Simulation summary

Compound, Case, Functional, Remark, Result
"Ru(0001), with a full layer of H in fcc hollows", "N atom (in C11H24HfN3, which has no bond to the surface; bonded to 2 C and Hf; one of 2 alike) of reacted HfCp(NMe2)3 (turned into C11H24HfN3 (with H from the slab, with no bond to the surface)), coverage 0.99 per nm²", r2SCAN ΔSCF on r2SCAN+rVV10 geometries, "not checked against measurements; other products may be lower; the hole is probably overscreened in this small cell; a charge-transfer final state, so the main line may lie higher", "core-level N 1s binding-energy shift (relative to N bonded to 2 C and Hf in gaseous HfCp(NMe2)3, a mean over 3 such atoms, after adding the adsorbate-free surface's work function) 1.34 eV; final-state (screening) part of the N 1s shift (relative to N bonded to 2 C and Hf in gaseous HfCp(NMe2)3, a mean over 3 such atoms, after adding the adsorbate-free surface's work function) -1.42 eV"
otherwise pristine InAs(001)-(2×4)β2, "reaction Cl* → Cl(g) (desorption of a radical) at a surface In atom at the trench's edge, one As neighbor left uncapped, A_cell = 2.96 nm²", HSE06-D3(BJ)//r2SCAN+rVV10, not checked against measurements, desorption energy (E_des) 2.76 eV
O dangling bond (backed by one Hf) with added H near the interface of amorphous HfO2 on monolayer MoS2, "2.0 Å deep in a-HfO2, measured from interface 1", HISS, one site in one model; shallow levels aren't counted; a lower structure may be missing, q (stable for all EF in the 1L-MoS2 gap) 0.00 e
gaseous HfBr(NMe2)2, name: bromobis(dimethylamido)hafnium, G0W0@ωB97X-D3(BJ)//ωB97X-D3(BJ), not checked against measurements, "negative of the energy of occupied level 13 relative to vacuum, counted from the highest, degenerate levels grouped 15.6 eV; negative of the energy of occupied level 14 relative to vacuum, counted from the highest, degenerate levels grouped 15.7 eV; negative of the energy of occupied level 15 relative to vacuum, counted from the highest, degenerate levels grouped 16.2 eV; negative of the energy of occupied level 16 relative to vacuum, counted from the highest, degenerate levels grouped 20.1 eV; negative of the energy of occupied level 17 relative to vacuum, counted from the highest, degenerate levels grouped 22.8 eV; negative of the energy of occupied level 18 relative to vacuum, counted from the highest, degenerate levels grouped 23.1 eV"